Simulation summary

* added La atom in a-Y₂Si₂O₇, midgap Fermi level: r2SCAN+rVV10 on r2SCAN geometries (remark: not checked against measurements; a learned potential made the glass) lowest-energy charge state 3 e
* amorphous indium-gallium oxide (2:1 In:Ga), O atom (bonded to 3 In and 1 Ga at 1.85 to 2.57 Å), defect-free, melt-quenched sample 5: LAK on r2SCAN geometries (remark: such values missed their lab check; a learned potential made the glass) nuclear quadrupole coupling constant C_Q of ¹⁷O -2.18 MHz
* surface reaction SiH₂Cl₂* → SiHCl₂* + H* over CoSi(100) (Co/Si termination) at a Me-amd coverage of 3.2 per nm², 1.56 nm² cell, Me-amd: N,N'-dimethylacetamidinate: r2SCAN+rVV10//rev-vdW-DF2 (remark: the same calculation in rev-vdW-DF2 missed its lab check on clean surfaces' barriers; the layer rearranges into a lower form than its reference; the layer has a lower arrangement that the search missed; only an estimate, as no saddle converged; the slab's lower magnetic state isn't used; the top lies below the separated reactants or products) Ea,rev (from separately adsorbed products) 0.45 eV
* SiCl₄ on Si-terminated tetragonal WSi₂(112) with 4.8 preadsorbed Cl atoms per nm², surface cell area 1.24 nm²: r2SCAN+rVV10//rev-vdW-DF2 (remark: the same calculation in rev-vdW-DF2 missed its lab check on clean surfaces) surface binding energy of the adsorbate, Eb (negative if bound) -0.28 eV, change in adsorbate binding energy from the clean surface (positive = weakened, negative = strengthened) 0.14 eV
* α-cristobalite SiO2(101) with 4.9 single silanols per nm², after adding 2.5 HCl per nm², one impact of a neutral 25 eV Ar atom, incident along the normal, aimed at a point 0.1 Å from the highest Si atom, on a line that passes 1.16 Å from H 0.5 Å above the top and 0.81 Å from O 0.1 Å below the top, slab at 0 K, depths below the host's highest atom, negative above it: r2SCAN molecular dynamics (remark: the total energy wasn't well conserved; one trajectory, not a mean) projectile KE after 1.2 fs 25.01 eV, projectile KE after 7.1 fs 24.97 eV, projectile KE after 13 fs 24.73 eV, projectile KE after 19 fs 23.25 eV, projectile KE after 26.3 fs 15.52 eV, projectile KE after 27.6 fs 13.91 eV
* polar orthorhombic hafnia [Pca2₁], C_O–La_Hf pair, charge 0, spin 1/2, on the O site with 4 Hf at a mean 2.18 Å, about C1 symmetry, nucleus: Hf with 6 O at 1.99 to 2.30 Å and 1 C at 2.17 Å, 2.17 Å from the atom with the most spin: DD-PBE0 on HSE06 geometries (remark: the electron may be partly the host's own; the isotropic part lacks core polarization) ¹⁷⁷Hf Fermi contact hyperfine interaction 5.77 MHz, dipolar ¹⁷⁷Hf hyperfine coupling constant T (A∥ = a_iso + 2T) 2.44 MHz
* amorphous Zn2SiO4, reaction Si-O + NH3 → Si-NH2 + H-O of one molecule with one Si-O bond, at one 1.63 Å bond picked for a low transition state, with the attacked Si bonded to 4 O, and the leaving O to 1 Si and 2 Zn at angles of 112° and 141° to the bond: PBE0-D3(BJ) on r2SCAN+rVV10 geometries (remark: barely checked against measurements; a learned potential made the glass; other bonds change too; probably about 0.2 eV too low, to judge by coupled cluster on molecules; the search is unsure in glasses with a metal; includes the molecule's move from another atom, where it may react more easily; the attacked bond doesn't fully break) ΔE‡ relative to the molecule's lowest minimum beside the bond 1.50 eV
* Ta₂C (tantalum hemicarbide) [P3̄m1], vacancy-mediated migration of Sb, replacing tantalum, with a tantalum-site vacancy as its partner: r2SCAN (remark: not checked against measurements; activation energies built on it missed their lab check) in-plane migration barrier, (001) plane 5.23 eV, upper bound on the barrier to 3D long-range migration, Em 6.91 eV, E_saddle,max (solute hops) − E_min (solute–vacancy pair) 5.23 eV